GGA-PBEsol predicts that an isolated sheet of Hf2ZrPtS8 (remark: doubtful: the cell and its end members may not have kept one structure) has a mixing enthalpy ΔH_mix with respect to HfZrS4 and HfPtS4 in the same 2D structure of 37.42 meV/atom.